HSE06 on r2SCAN+rVV10 geometries run on a CuInP2S6-type monolayer of CuBiP2Se6, uniform polarization reversal at fixed lattice (remark: not checked against measurements; not at this method's own saddle) finished: switching barrier = 75.44 meV per 10-atom cell